| crystal | space group | functional | remark | InGa6P4Sb3–InGa6N4Sb3 mixing energy (Cm endmembers as reference) [meV atom⁻¹] |
|---|---|---|---|---|
| InGa6PN3Sb3 | Cm | r2SCAN meta-GGA | doubtful: the cell and its end members may not have kept one structure | 67.95 |